First-principles data

the Ta-Ag-Au compound Ta6Ag3Au (Amm2) was studied in EAM (force field) (remark: doubtful: it relaxed to a cell whose proportions differ from the given one's by over 8%), where its shear modulus (Hill average) equals 45.79 GPa, its Young's modulus (Hill average) equals 124.2 GPa, its highest zone-centre vibration of the computed cell equals 164.8 cm⁻¹, its energy of mixing from Ta3Ag2 and Ta3Au2 in the I4/mmm structure equals -5.406 meV/atom, its Poisson's ratio (Hill average) equals 0.356 and its longitudinal speed of sound in a polycrystal equals 3.746 km/s. the Ru-Co-Al compound RuCoAl (Cmcm) was studied in PET-OMat-S (machine-learned potential), where its shear modulus (Hill average) equals 60.38 GPa, its Young's modulus (Hill average) equals 163.1 GPa, its Poisson's ratio (Hill average) equals 0.351, its longitudinal speed of sound in a polycrystal equals 5.748 km/s, its transverse speed of sound in a polycrystal equals 2.756 km/s and its elastic Debye temperature equals 392.2 K. the V-Rh-Ga compound VRh2Ga (I4/mmm) was studied in MACE-MPA-0 (machine-learned potential), where its shear modulus (Hill average) equals 79.43 GPa, its Young's modulus (Hill average) equals 210.2 GPa, its elastic constant C11 equals 264.6 GPa, its elastic constant C12 equals 153.3 GPa, its elastic constant C13 equals 167.7 GPa and its elastic constant C33 equals 279.4 GPa. the Rh-Pb compound Rh3Pb (Fmmm) was studied in PET-MAD-S 1.6 (machine-learned potential), where its shear modulus (Hill average) equals 65.26 GPa, its Young's modulus (Hill average) equals 175.5 GPa, its Poisson's ratio (Hill average) equals 0.344, its longitudinal speed of sound in a polycrystal equals 4.497 km/s, its transverse speed of sound in a polycrystal equals 2.191 km/s and its elastic Debye temperature equals 292.3 K. Ti6TlSnC2 (titanium thallium tin carbide) (Fm-3m) was studied in MACE-MPA-0 (machine-learned potential), where its shear modulus (Hill average) equals 76.78 GPa, its Young's modulus (Hill average) equals 192.8 GPa, its highest zone-centre vibration of the computed cell equals 504.6 cm⁻¹, its energy of mixing from Ti3SnC and Ti3TlC in the Pm-3m structure equals -9.338 meV/atom, its Poisson's ratio (Hill average) equals 0.256 and its longitudinal speed of sound in a polycrystal equals 5.779 km/s. MgSc2Se4 (magnesium scandium selenide) (P-42m) was studied in DFT (PBEsol), where its shear modulus (Hill average) equals 8.81 GPa, its Young's modulus (Hill average) equals 23.80 GPa, its elastic constant C11 equals 33.44 GPa, its elastic constant C12 equals 24.59 GPa, its elastic constant C13 equals 22.57 GPa and its elastic constant C33 equals 32.68 GPa. Within PET-OMAD-S+D3(BJ) (machine-learned potential), MgZn2V2O8 (C2/m) is found to have a shear modulus (Hill average) of 62.91 GPa, a Young's modulus (Hill average) of 163.0 GPa, a highest zone-centre vibration of the computed cell of 853.1 cm⁻¹, an energy of mixing from Mg3V2O8 and Zn3V2O8 in the R-3m structure of -1.811 meV/atom, a Poisson's ratio (Hill average) of 0.296 and a longitudinal speed of sound in a polycrystal of 6.886 km/s. VW2Si6 (vanadium tungsten silicide) (C222) was studied in PET-OMAD-S (machine-learned potential), where its shear modulus (Hill average) equals 138.8 GPa, its Young's modulus (Hill average) equals 339.1 GPa, its Poisson's ratio (Hill average) equals 0.222, its longitudinal speed of sound in a polycrystal equals 6.835 km/s, its transverse speed of sound in a polycrystal equals 4.087 km/s and its elastic Debye temperature equals 572.1 K. Within r2SCAN meta-GGA, CuAgB2Se4 (I-4) is found to have a shear modulus (Hill average) of 34.42 GPa, a Young's modulus (Hill average) of 91.37 GPa, a Poisson's ratio (Hill average) of 0.327, a longitudinal speed of sound in a polycrystal of 4.788 km/s, a transverse speed of sound in a polycrystal of 2.426 km/s and an elastic Debye temperature of 308.6 K. the Au-Cu-Ni compound Au5Cu2Ni2 (Imm2) was studied in EAM (force field), where its shear modulus (Hill average) equals 34.41 GPa, its Young's modulus (Hill average) equals 95.52 GPa, its highest zone-centre vibration of the computed cell equals 175.6 cm⁻¹, its energy of mixing from Au5Cu4 and Au5Ni4 in the I4/mmm structure equals 1.364 meV/atom, its Poisson's ratio (Hill average) equals 0.388 and its longitudinal speed of sound in a polycrystal equals 3.485 km/s. Within r2SCAN meta-GGA, CaMgTi4O8 (calcium magnesium titanium oxide) (Amm2) is found to have a shear modulus (Hill average) of 87.47 GPa, a Young's modulus (Hill average) of 229.4 GPa, an energy of mixing from CaTi2O4 and MgTi2O4 in the Cmcm structure of 11.19 meV/atom, a Poisson's ratio (Hill average) of 0.311, a longitudinal speed of sound in a polycrystal of 8.465 km/s and a transverse speed of sound in a polycrystal of 4.433 km/s. Within MACE-MPA-0 (machine-learned potential), Cs2IrCl4Br2 (I4/mmm) is found to have a shear modulus (Hill average) of 4.72 GPa, a Young's modulus (Hill average) of 11.92 GPa, an elastic constant C11 of 18.46 GPa, an elastic constant C12 of 4.98 GPa, an elastic constant C13 of 5.27 GPa and an elastic constant C33 of 10.44 GPa. the Y-Ni-Al compound YNiAl2 (Cmmm) was studied in MACE-MPA-0 (machine-learned potential), where its shear modulus (Hill average) equals 43.54 GPa, its Young's modulus (Hill average) equals 111.7 GPa, its Poisson's ratio (Hill average) equals 0.282, its longitudinal speed of sound in a polycrystal equals 5.657 km/s, its transverse speed of sound in a polycrystal equals 3.116 km/s and its elastic Debye temperature equals 389.8 K. Within PET-OMat-S (machine-learned potential), the Mg-Rh-Ni compound Mg4RhNi (P4/mmm) is found to have a shear modulus (Hill average) of 38.71 GPa, a Young's modulus (Hill average) of 95.79 GPa, an elastic constant C11 of 117.7 GPa, an elastic constant C12 of 53.74 GPa, an elastic constant C13 of 44.36 GPa and an elastic constant C33 of 62.24 GPa. Ba2AuAs (barium gold arsenide) (Fm-3m) was studied in PBE0-1/3, where its shear modulus (Hill average) equals 23.32 GPa, its Young's modulus (Hill average) equals 58.02 GPa, its Poisson's ratio (Hill average) equals 0.244, its longitudinal speed of sound in a polycrystal equals 3.109 km/s, its transverse speed of sound in a polycrystal equals 1.809 km/s and its elastic Debye temperature equals 188.5 K. the Sr-Zn-In compound Sr4ZnIn3 (P4/mmm) was studied in MACE-MPA-0 (machine-learned potential), where its shear modulus (Hill average) equals 20.02 GPa, its Young's modulus (Hill average) equals 48.37 GPa, its elastic constant C11 equals 45.56 GPa, its elastic constant C12 equals 16.21 GPa, its elastic constant C13 equals 19.91 GPa and its elastic constant C33 equals 45.50 GPa.